{"compound": "CuMnNaS2", "space_group": "P3m1, trigonal", "method": "PBE", "density ρ [g/cm^3]": 3.72, "energy relative to the most stable decomposition products [meV per atom]": 0, "E_coh per atom [eV per atom]": 3.62}
{"compound": "Co2P3O10", "space_group": "P21/m", "method": "r2SCANh", "calculated direct gap Eg^dir [eV]": 0.92, "density ρ [g/cm^3]": 3.65}